Relaxed structures from a DFT study of Mo substituting for Si at the coincidence interface of tetragonal MoSi2(110) with O-terminated α-quartz SiO2(0001)

They can include metastable forms and reference structures, such as a clean host or a free molecule. Learned potentials proposed many of the starting structures, and made any amorphous part.

A slab (Mo48O84Si128, net moment 2 μB), relaxed in r2SCAN with the first 48 atoms held:
260
Lattice="13.5521 0 0 6.7438 11.755 0 0 0 35.76" pbc="T T F"
Si 11.735 5.017 15.068
Si 16.52 6.663 15.313
Si 7.005 3.799 15.428
Si 12.997 10.16 15.391
Si 10.858 0.272 15.528
Si 2.146 1.629 15.549
O 11.549 3.495 15.582
Si 7.978 8.313 15.636
O 16.354 5.294 16.173
O 13.618 8.91 16.209
O 2.365 0.235 16.319
O 11.591 6.006 16.345
O 16.378 7.924 16.29
O 7.434 2.557 16.372
O 6.739 5.064 16.422
O 17.234 10.795 16.534
O 12.468 11.173 16.567
O 11.331 1.356 16.683
O 1.94 2.75 16.739
O 8.478 7.139 16.692
O 7.2 9.367 16.652
Si 11.523 3.014 17.177
Si 16.282 5.297 17.862
Si 13.972 9.064 17.891
Si 16.12 10.508 17.946
Si 11.7 5.409 17.984
Si 7.162 2.565 18.054
Si 7.144 5.148 18.103
Si 9.457 6.569 18.131
Si 7.121 10.484 18.069
Si 11.685 10.558 18.084
Mo 9.457 11.721 18.245
Si 2.705 2.8 18.276
Mo 13.926 4.008 18.313
Mo 7.139 7.89 18.349
Mo 16.287 7.909 18.286
Mo 18.447 11.67 18.331
Mo 7.171 0.005 18.384
Mo 4.936 3.928 18.43
Mo 9.439 3.941 18.351
Si 13.987 6.564 18.393
Mo 11.673 7.933 18.424
Si 9.317 1.348 18.528
Si 4.974 1.372 18.454
Si 4.962 6.47 18.463
Si 9.544 9.224 18.472
Si 18.451 9.164 18.571
Si 13.327 1.708 18.715
O 4.018 2.938 6.503
O 4.985 1.682 6.69
O 5.43 7.739 6.849
O 13.775 0.626 6.862
O 8.92 5.311 6.885
O 11.011 8.505 6.966
O 15.115 11.377 7.111
O 15.073 5.352 7.187
O 7.624 11.17 7.708
Si 4.433 2.477 7.996
O 8.366 6.205 8.11
O 17.595 9.545 8.066
O 11.45 7.615 8.237
O 15.632 4.368 8.333
Si 5.093 8.265 8.332
Si 9.086 4.777 8.402
O 16.235 9.177 8.429
Si 13.544 0.548 8.46
Si 10.578 8.976 8.452
Si 15.376 10.637 8.485
Si 14.601 5.573 8.723
O 5.467 3.342 8.869
O 3.417 1.701 8.966
O 8.161 3.586 8.965
O 9.075 8.893 8.96
O 12.119 0.213 9.079
O 10.515 4.705 9.112
O 6.396 8.837 9.108
O 13.121 5.209 9.18
O 11.345 10.197 9.183
O 4.346 7.209 9.311
O 14.042 10.126 9.265
O 14.308 1.577 9.435
O 16.226 11.61 9.483
O 15.196 6.769 9.617
Si 6.767 3.547 9.796
Si 7.782 8.753 9.907
Si 11.769 5.091 10.046
Si 2.239 1.771 10.059
Si 12.687 10.22 10.106
Si 10.924 0.047 10.151
Si 16.658 7.013 10.31
O 6.63 4.958 10.571
O 7.83 7.361 10.73
O 6.849 2.325 10.845
O 2.298 3.209 10.777
O 11.477 6.481 10.828
O 7.868 9.998 10.949
O 10.852 1.417 11.001
O 12.666 11.581 10.989
O 2.451 0.577 11.139
O 11.971 3.876 11.104
O 3.409 5.646 11.136
O 12.579 8.936 11.085
O 17.999 10.537 11.127
O 16.55 8.272 11.333
Si 7.287 6.073 11.529
Si 6.498 1.088 11.808
Si 2.72 4.363 11.815
Si 12.04 7.62 11.831
Si 11.323 2.638 11.919
Si 8.499 11.105 11.93
Si 17.296 9.47 12.122
O 8.594 5.43 12.246
O 14.879 4.825 12.499
O 7.881 0.682 12.563
O 6.133 6.5 12.575
O 13.292 7.013 12.644
O 10.002 3.186 12.688
O 3.797 3.755 12.845
O 10.803 8.07 12.796
O 7.251 11.66 12.803
O 5.361 1.561 12.873
O 12.452 2.075 12.942
O 9.65 10.47 12.883
O 16.196 10.28 13.004
O 18.443 8.819 13.08
Si 9.337 4.508 13.334
Si 14.186 5.938 13.437
Si 15.329 11.479 13.645
Si 13.248 0.925 13.744
Si 4.568 2.669 13.743
Si 5.538 7.472 13.714
Si 10.365 9.305 13.743
O 10.548 5.352 14.017
O 15.357 6.734 14.197
O 8.23 4.088 14.431
O 13.206 5.149 14.446
O 11.713 9.812 14.478
O 14.146 10.862 14.539
O 12.171 0.049 14.614
O 9.581 0.607 14.608
O 4.424 6.691 14.581
O 6.829 7.838 14.638
O 14.325 1.654 14.709
O 3.458 1.942 14.671
O 5.636 3.469 14.653
O 9.279 8.84 14.869
Mo 1.568 1.974 20.505
Si 8.335 3.291 20.507
Si 12.817 3.397 20.529
Si 6.065 4.569 20.546
Si 10.572 4.594 20.456
Si 15.081 4.62 20.504
Si 10.583 7.221 20.542
Si 15.124 7.238 20.526
Si 8.28 8.502 20.547
Si 12.825 8.547 20.527
Si 8.318 11.127 20.504
Si 12.835 11.111 20.514
Si 17.315 11.125 20.497
Si 8.297 0.642 20.616
Si 3.797 0.655 20.559
Mo 6.053 1.975 20.627
Mo 10.6 1.962 20.596
Si 3.817 3.32 20.58
Mo 3.803 5.923 20.625
Mo 8.316 5.918 20.555
Mo 12.841 5.934 20.567
Si 6.076 7.205 20.589
Si 17.303 8.512 20.631
Mo 6.065 9.816 20.627
Mo 10.552 9.838 20.637
Mo 15.093 9.82 20.623
Si 12.841 0.565 20.677
Mo 2.671 0.046 22.837
Mo 11.728 0.026 22.844
Si 4.949 1.338 22.814
Si 9.478 1.339 22.804
Si 13.995 1.355 22.822
Si 2.67 2.643 22.809
Si 7.185 2.633 22.829
Si 11.715 2.645 22.819
Mo 9.455 3.943 22.793
Mo 13.973 3.942 22.801
Si 7.199 5.254 22.818
Si 11.713 5.272 22.79
Si 16.227 5.257 22.845
Si 4.915 6.544 22.828
Si 9.428 6.548 22.788
Si 13.954 6.568 22.775
Mo 11.697 7.867 22.822
Si 9.441 9.171 22.817
Si 13.967 9.185 22.802
Si 18.484 9.173 22.843
Si 11.697 10.479 22.846
Si 16.2 10.466 22.815
Mo 7.204 0.03 22.864
Mo 4.931 3.943 22.851
Mo 7.178 7.863 22.856
Mo 16.22 7.863 22.866
Si 7.178 10.462 22.855
Si 8.336 3.293 25.026
Si 10.562 4.598 25.004
Mo 12.855 5.929 25.044
Si 12.813 8.53 25.041
Si 3.784 0.654 25.075
Si 8.328 0.691 25.12
Si 12.841 0.693 25.074
Mo 1.561 2.001 25.078
Mo 6.057 1.98 25.111
Mo 10.605 1.99 25.061
Si 12.821 3.301 25.148
Si 6.06 4.583 25.135
Si 15.089 4.605 25.095
Mo 3.792 5.887 25.107
Mo 8.321 5.898 25.064
Si 6.048 7.204 25.122
Si 10.534 7.202 25.124
Si 15.098 7.243 25.067
Si 8.314 8.479 25.108
Si 17.381 8.527 25.14
Mo 6.028 9.816 25.111
Mo 10.555 9.826 25.07
Mo 15.075 9.837 25.114
Si 8.29 11.116 25.107
Si 17.356 11.135 25.084
Si 3.827 3.3 25.161
Si 12.83 11.147 25.156
Si 11.708 5.178 27.147
Si 13.892 1.534 27.214
Mo 9.508 3.958 27.185
Mo 11.676 7.829 27.231
Mo 11.764 0.063 27.271
Si 4.88 1.177 27.317
Si 9.569 1.387 27.35
Si 2.693 2.447 27.344
Si 7.274 2.683 27.252
Mo 13.974 4.03 27.298
Si 7.267 5.254 27.341
Si 13.929 6.617 27.346
Mo 7.188 7.773 27.279
Mo 16.257 7.983 27.275
Si 7.17 10.247 27.34
Si 16.249 10.648 27.295
Mo 9.33 11.704 27.29
Mo 7.215 0.079 27.356
Mo 4.958 3.867 27.407
Si 16.223 5.478 27.388
Si 4.939 6.55 27.415
Si 9.441 9.065 27.378
Si 13.913 9.239 27.374
Si 11.588 10.4 27.365
Mo 18.411 9.171 27.802
Mo 11.705 2.704 28.016
Mo 9.553 6.432 27.997
Si 0.372 0.103 29.044
Si 6.056 2.032 29.138
Si 2.578 3.927 29.067
Si 15.504 9.481 29.236
Si 12.18 6.349 29.295
Si 10.621 4.515 29.431

A slab (Mo48O84Si128, net moment 1.7 μB), relaxed in r2SCAN with the first 48 atoms held:
260
Lattice="13.5521 0 0 6.7438 11.755 0 0 0 35.76" pbc="T T F"
Si 11.735 5.017 15.068
Si 16.52 6.663 15.313
Si 7.005 3.799 15.428
Si 12.997 10.16 15.391
Si 10.858 0.272 15.528
Si 2.146 1.629 15.549
O 11.549 3.495 15.582
Si 7.978 8.313 15.636
O 16.354 5.294 16.173
O 13.618 8.91 16.209
O 2.365 0.235 16.319
O 11.591 6.006 16.345
O 16.378 7.924 16.29
O 7.434 2.557 16.372
O 6.739 5.064 16.422
O 17.234 10.795 16.534
O 12.468 11.173 16.567
O 11.331 1.356 16.683
O 1.94 2.75 16.739
O 8.478 7.139 16.692
O 7.2 9.367 16.652
Si 11.523 3.014 17.177
Si 16.282 5.297 17.862
Si 13.972 9.064 17.891
Si 16.12 10.508 17.946
Si 11.7 5.409 17.984
Si 7.162 2.565 18.054
Si 7.144 5.148 18.103
Si 9.457 6.569 18.131
Si 7.121 10.484 18.069
Si 11.685 10.558 18.084
Mo 9.457 11.721 18.245
Si 2.705 2.8 18.276
Mo 13.926 4.008 18.313
Mo 7.139 7.89 18.349
Mo 16.287 7.909 18.286
Mo 18.447 11.67 18.331
Mo 7.171 0.005 18.384
Mo 4.936 3.928 18.43
Mo 9.439 3.941 18.351
Si 13.987 6.564 18.393
Mo 11.673 7.933 18.424
Si 9.317 1.348 18.528
Si 4.974 1.372 18.454
Si 4.962 6.47 18.463
Si 9.544 9.224 18.472
Si 18.451 9.164 18.571
Si 13.327 1.708 18.715
O 4.014 2.941 6.503
O 4.982 1.686 6.688
O 5.431 7.738 6.849
O 13.773 0.625 6.861
O 8.918 5.311 6.886
O 11.008 8.502 6.967
O 15.113 11.376 7.11
O 15.074 5.348 7.189
O 7.622 11.169 7.707
Si 4.431 2.479 7.995
O 8.366 6.205 8.112
O 17.594 9.543 8.064
O 11.446 7.613 8.239
O 15.632 4.365 8.336
Si 5.093 8.264 8.331
Si 9.085 4.777 8.403
O 16.235 9.176 8.428
Si 13.543 0.547 8.459
Si 10.577 8.975 8.453
Si 15.376 10.636 8.485
Si 14.601 5.571 8.723
O 5.465 3.343 8.869
O 3.417 1.699 8.966
O 8.159 3.586 8.965
O 9.074 8.895 8.962
O 12.119 0.213 9.08
O 10.514 4.702 9.111
O 6.394 8.836 9.108
O 13.12 5.209 9.179
O 11.345 10.196 9.181
O 4.345 7.208 9.311
O 14.042 10.125 9.267
O 14.307 1.578 9.433
O 16.226 11.61 9.482
O 15.195 6.769 9.617
Si 6.765 3.545 9.796
Si 7.781 8.752 9.908
Si 11.768 5.089 10.046
Si 2.239 1.769 10.059
Si 12.686 10.219 10.106
Si 10.923 0.045 10.152
Si 16.657 7.013 10.31
O 6.628 4.955 10.573
O 7.829 7.358 10.728
O 6.847 2.322 10.842
O 2.298 3.206 10.778
O 11.475 6.478 10.829
O 10.851 1.414 11.003
O 7.864 9.995 10.952
O 12.665 11.578 10.991
O 2.449 0.574 11.137
O 11.972 3.873 11.102
O 3.408 5.645 11.134
O 12.577 8.932 11.083
O 17.998 10.535 11.126
O 16.549 8.271 11.333
Si 7.286 6.072 11.529
Si 6.497 1.086 11.808
Si 2.72 4.361 11.815
Si 12.04 7.617 11.83
Si 11.324 2.636 11.919
Si 8.499 11.103 11.93
Si 17.296 9.469 12.122
O 8.595 5.429 12.245
O 14.88 4.822 12.501
O 7.881 0.682 12.562
O 6.133 6.5 12.575
O 13.294 7.01 12.641
O 10.003 3.186 12.688
O 3.8 3.755 12.843
O 10.806 8.068 12.797
O 7.253 11.658 12.807
O 5.362 1.559 12.874
O 12.454 2.073 12.941
O 9.652 10.467 12.881
O 16.196 10.279 13.004
O 18.442 8.818 13.08
Si 9.337 4.507 13.334
Si 14.187 5.937 13.437
Si 15.329 11.479 13.645
Si 13.249 0.925 13.745
Si 4.568 2.669 13.742
Si 5.538 7.472 13.715
Si 10.366 9.304 13.742
O 10.548 5.352 14.018
O 15.357 6.734 14.197
O 8.23 4.088 14.431
O 13.205 5.15 14.446
O 11.713 9.811 14.478
O 14.146 10.861 14.539
O 12.171 0.048 14.615
O 9.581 0.607 14.607
O 4.424 6.69 14.582
O 6.829 7.838 14.638
O 14.324 1.654 14.711
O 3.457 1.943 14.67
O 5.636 3.468 14.654
O 9.279 8.839 14.869
Mo 1.567 1.969 20.504
Si 8.336 3.289 20.507
Si 12.814 3.394 20.531
Si 6.068 4.569 20.534
Si 10.571 4.59 20.46
Si 15.075 4.615 20.503
Si 10.587 7.223 20.546
Si 15.119 7.236 20.522
Si 8.282 8.504 20.548
Si 12.824 8.547 20.526
Si 8.32 11.126 20.511
Si 12.833 11.111 20.519
Si 17.313 11.126 20.495
Si 8.296 0.643 20.618
Si 3.798 0.651 20.565
Mo 6.053 1.972 20.634
Mo 10.6 1.962 20.601
Si 3.813 3.314 20.568
Mo 3.802 5.92 20.617
Mo 8.32 5.92 20.551
Mo 12.836 5.933 20.57
Si 6.078 7.208 20.584
Si 17.302 8.514 20.623
Mo 6.067 9.82 20.63
Mo 10.553 9.835 20.645
Mo 15.088 9.822 20.624
Si 12.839 0.566 20.675
Mo 11.724 0.03 22.846
Si 4.948 1.332 22.841
Si 9.473 1.344 22.807
Si 13.993 1.35 22.821
Si 2.661 2.632 22.795
Si 7.192 2.632 22.846
Si 11.708 2.643 22.838
Mo 4.931 3.937 22.821
Mo 9.451 3.939 22.806
Mo 13.969 3.938 22.801
Si 7.21 5.253 22.787
Si 11.716 5.262 22.791
Si 16.215 5.253 22.824
Si 4.915 6.553 22.81
Si 9.435 6.55 22.778
Si 13.945 6.56 22.775
Mo 11.699 7.864 22.845
Mo 16.216 7.867 22.842
Si 9.445 9.174 22.83
Si 13.96 9.181 22.804
Si 18.491 9.177 22.832
Si 16.198 10.468 22.811
Mo 2.674 0.04 22.855
Mo 7.201 0.032 22.871
Mo 7.184 7.863 22.854
Si 7.184 10.461 22.875
Si 11.696 10.476 22.861
Si 6.042 4.588 25.006
Si 10.561 4.583 24.99
Mo 3.777 5.902 25.049
Si 15.099 7.235 25.014
Si 3.801 0.653 25.126
Si 8.315 0.696 25.143
Si 12.847 0.683 25.07
Mo 1.554 1.997 25.077
Mo 6.057 1.992 25.132
Mo 10.606 2.009 25.104
Si 3.786 3.288 25.067
Si 8.294 3.275 25.114
Si 15.077 4.594 25.105
Mo 8.332 5.892 25.053
Mo 12.85 5.903 25.077
Si 6.055 7.217 25.112
Si 10.585 7.214 25.106
Si 8.307 8.481 25.127
Si 12.817 8.516 25.123
Si 17.388 8.539 25.083
Mo 6.045 9.82 25.113
Mo 10.564 9.807 25.11
Mo 15.085 9.825 25.088
Si 8.307 11.11 25.149
Si 17.357 11.14 25.061
Si 12.82 3.295 25.187
Si 12.837 11.131 25.153
Mo 11.739 0.111 27.236
Si 13.918 1.525 27.225
Mo 4.913 3.945 27.216
Mo 9.455 3.947 27.221
Si 7.055 5.229 27.169
Si 11.604 5.215 27.186
Mo 16.299 7.971 27.193
Si 16.287 10.648 27.228
Mo 7.251 0.015 27.319
Si 2.726 2.457 27.315
Si 14.031 6.676 27.269
Mo 7.175 7.744 27.296
Mo 11.736 7.791 27.326
Mo 9.372 11.714 27.324
Si 5.012 1.236 27.404
Si 9.427 1.419 27.409
Mo 13.91 4.053 27.379
Si 16.288 5.476 27.37
Si 9.421 6.519 27.402
Si 4.929 6.603 27.36
Si 9.486 9.097 27.374
Si 14.019 9.223 27.439
Si 7.145 10.222 27.385
Si 11.658 10.407 27.39
Mo 11.708 2.667 27.84
Mo 18.31 9.192 27.996
Mo 7.1 2.835 28.118
Si 0.339 0.101 29.054
Si 2.816 3.923 29.105
Si 12.785 5.85 29.114
Si 8.265 5.242 29.179
Si 15.791 9.482 29.249
Si 5.028 2.852 29.472

A slab (Mo48O84Si128, net moment 1.7 μB), relaxed in r2SCAN with the first 48 atoms held:
260
Lattice="13.5521 0 0 6.7438 11.755 0 0 0 35.76" pbc="T T F"
Si 11.735 5.017 15.068
Si 16.52 6.663 15.313
Si 7.005 3.799 15.428
Si 12.997 10.16 15.391
Si 10.858 0.272 15.528
Si 2.146 1.629 15.549
O 11.549 3.495 15.582
Si 7.978 8.313 15.636
O 16.354 5.294 16.173
O 13.618 8.91 16.209
O 2.365 0.235 16.319
O 11.591 6.006 16.345
O 16.378 7.924 16.29
O 7.434 2.557 16.372
O 6.739 5.064 16.422
O 17.234 10.795 16.534
O 12.468 11.173 16.567
O 11.331 1.356 16.683
O 1.94 2.75 16.739
O 8.478 7.139 16.692
O 7.2 9.367 16.652
Si 11.523 3.014 17.177
Si 16.282 5.297 17.862
Si 13.972 9.064 17.891
Si 16.12 10.508 17.946
Si 11.7 5.409 17.984
Si 7.162 2.565 18.054
Si 7.144 5.148 18.103
Si 9.457 6.569 18.131
Si 7.121 10.484 18.069
Si 11.685 10.558 18.084
Mo 9.457 11.721 18.245
Si 2.705 2.8 18.276
Mo 13.926 4.008 18.313
Mo 7.139 7.89 18.349
Mo 16.287 7.909 18.286
Mo 18.447 11.67 18.331
Mo 7.171 0.005 18.384
Mo 4.936 3.928 18.43
Mo 9.439 3.941 18.351
Si 13.987 6.564 18.393
Mo 11.673 7.933 18.424
Si 9.317 1.348 18.528
Si 4.974 1.372 18.454
Si 4.962 6.47 18.463
Si 9.544 9.224 18.472
Si 18.451 9.164 18.571
Si 13.327 1.708 18.715
O 4.016 2.942 6.503
O 4.984 1.688 6.69
O 5.431 7.737 6.849
O 13.772 0.628 6.86
O 8.919 5.313 6.885
O 11.011 8.502 6.965
O 15.112 11.374 7.11
O 15.074 5.347 7.189
O 7.623 11.171 7.705
Si 4.433 2.482 7.996
O 8.367 6.207 8.111
O 17.596 9.545 8.064
O 11.452 7.614 8.238
O 15.635 4.366 8.336
Si 5.096 8.265 8.332
Si 9.087 4.779 8.402
O 16.237 9.176 8.429
Si 13.545 0.548 8.459
Si 10.581 8.976 8.452
Si 15.377 10.636 8.485
Si 14.603 5.571 8.724
O 5.467 3.347 8.868
O 3.419 1.704 8.968
O 8.162 3.588 8.966
O 9.078 8.894 8.962
O 12.121 0.213 9.082
O 10.518 4.706 9.108
O 6.399 8.839 9.105
O 13.124 5.208 9.184
O 11.349 10.198 9.179
O 4.349 7.212 9.314
O 14.045 10.125 9.27
O 14.309 1.578 9.433
O 16.227 11.612 9.48
O 15.199 6.77 9.615
Si 6.768 3.547 9.795
Si 7.784 8.754 9.907
Si 11.769 5.09 10.046
Si 2.24 1.772 10.059
Si 12.688 10.22 10.106
Si 10.924 0.047 10.151
Si 16.659 7.014 10.31
O 6.63 4.957 10.573
O 7.83 7.361 10.729
O 6.849 2.322 10.839
O 2.295 3.209 10.779
O 11.477 6.48 10.829
O 7.869 9.998 10.949
O 10.851 1.416 11.001
O 12.666 11.579 10.991
O 2.45 0.578 11.138
O 11.969 3.875 11.104
O 3.41 5.646 11.134
O 12.576 8.935 11.084
O 17.997 10.537 11.127
O 16.549 8.271 11.334
Si 7.287 6.074 11.529
Si 6.497 1.089 11.807
Si 2.718 4.364 11.815
Si 12.038 7.62 11.831
Si 11.322 2.637 11.919
Si 8.499 11.106 11.93
Si 17.295 9.47 12.123
O 8.595 5.431 12.246
O 14.876 4.829 12.496
O 7.88 0.684 12.564
O 6.133 6.502 12.575
O 13.289 7.017 12.648
O 10.001 3.185 12.689
O 3.792 3.757 12.849
O 10.801 8.071 12.795
O 7.25 11.66 12.803
O 5.36 1.564 12.87
O 12.451 2.074 12.942
O 9.65 10.472 12.884
O 16.194 10.28 13.003
O 18.442 8.819 13.081
Si 9.337 4.508 13.335
Si 14.185 5.94 13.437
Si 15.328 11.48 13.645
Si 13.248 0.925 13.744
Si 4.566 2.671 13.743
Si 5.538 7.473 13.715
Si 10.364 9.306 13.742
O 10.549 5.352 14.017
O 15.356 6.734 14.197
O 8.23 4.089 14.432
O 13.206 5.149 14.446
O 11.714 9.811 14.477
O 14.146 10.863 14.54
O 12.171 0.049 14.615
O 9.581 0.608 14.607
O 4.424 6.691 14.581
O 6.829 7.839 14.638
O 14.325 1.654 14.709
O 3.459 1.942 14.672
O 5.637 3.47 14.652
O 9.278 8.841 14.869
Mo 1.565 1.971 20.505
Si 8.338 3.291 20.51
Si 12.811 3.394 20.531
Si 6.067 4.569 20.539
Si 10.571 4.592 20.456
Si 15.075 4.619 20.501
Si 10.585 7.224 20.545
Si 15.122 7.239 20.523
Si 8.279 8.504 20.546
Si 12.829 8.55 20.523
Si 8.314 11.128 20.499
Si 12.839 11.111 20.517
Si 17.314 11.125 20.503
Si 8.301 0.642 20.623
Si 3.797 0.653 20.553
Mo 6.057 1.974 20.626
Mo 10.598 1.961 20.609
Si 3.815 3.318 20.57
Mo 3.801 5.925 20.62
Mo 8.319 5.919 20.554
Mo 12.837 5.935 20.567
Si 6.076 7.209 20.585
Si 17.302 8.516 20.629
Mo 6.061 9.821 20.629
Mo 10.553 9.838 20.637
Mo 15.095 9.821 20.634
Si 12.829 0.569 20.688
Mo 2.672 0.045 22.831
Si 4.951 1.335 22.802
Si 9.481 1.339 22.823
Si 13.989 1.355 22.823
Si 2.666 2.642 22.79
Si 7.194 2.63 22.828
Mo 4.935 3.94 22.831
Mo 9.454 3.943 22.811
Mo 13.967 3.942 22.797
Si 7.202 5.258 22.794
Si 11.712 5.263 22.786
Si 16.224 5.252 22.828
Si 4.918 6.546 22.814
Si 9.426 6.552 22.779
Si 13.946 6.565 22.769
Mo 11.699 7.868 22.83
Si 9.44 9.176 22.812
Si 13.967 9.185 22.813
Si 18.486 9.182 22.846
Si 11.701 10.477 22.842
Si 16.202 10.475 22.849
Mo 7.211 0.027 22.877
Mo 11.719 0.025 22.878
Si 11.705 2.642 22.853
Mo 7.176 7.87 22.853
Mo 16.222 7.869 22.865
Si 7.175 10.466 22.851
Si 3.781 0.652 25.05
Si 8.336 3.307 25.045
Si 10.558 4.605 25.033
Si 15.083 7.215 25.026
Si 12.839 0.699 25.084
Mo 1.565 2.002 25.056
Mo 6.053 1.983 25.093
Mo 10.607 2.023 25.138
Si 3.814 3.286 25.124
Si 6.045 4.573 25.078
Si 15.087 4.598 25.079
Mo 3.799 5.863 25.062
Mo 8.315 5.899 25.062
Mo 12.845 5.913 25.057
Si 6.05 7.198 25.124
Si 10.589 7.233 25.067
Si 8.307 8.491 25.104
Si 12.823 8.531 25.108
Si 17.363 8.516 25.1
Mo 6.04 9.828 25.127
Mo 10.555 9.822 25.07
Mo 15.077 9.838 25.138
Si 8.291 11.122 25.102
Si 12.818 11.142 25.132
Si 8.344 0.677 25.177
Si 12.825 3.312 25.172
Si 17.337 11.131 25.233
Si 13.956 1.554 27.206
Si 7.25 2.693 27.234
Mo 9.463 3.994 27.248
Si 11.627 5.296 27.188
Mo 16.252 7.825 27.193
Si 4.842 1.206 27.265
Mo 13.959 4.066 27.329
Si 7.119 5.206 27.285
Si 16.267 5.389 27.349
Si 9.48 6.616 27.312
Si 13.971 6.662 27.294
Mo 7.172 7.762 27.286
Mo 11.733 7.855 27.268
Mo 9.324 11.723 27.278
Mo 7.133 0.143 27.359
Mo 11.82 0.179 27.379
Si 2.679 2.471 27.354
Mo 4.931 3.849 27.371
Si 4.911 6.517 27.398
Si 9.491 9.141 27.358
Si 14.016 9.222 27.434
Si 7.188 10.232 27.413
Si 11.61 10.434 27.364
Si 9.531 1.458 27.546
Mo 18.363 9.2 27.527
Mo 16.205 10.637 27.67
Mo 11.743 2.745 27.768
Si 0.475 0.145 29.05
Si 6.022 2.033 29.105
Si 2.648 3.932 29.114
Si 12.837 5.646 29.173
Si 8.354 5.79 29.173
Si 15.864 9.006 29.357
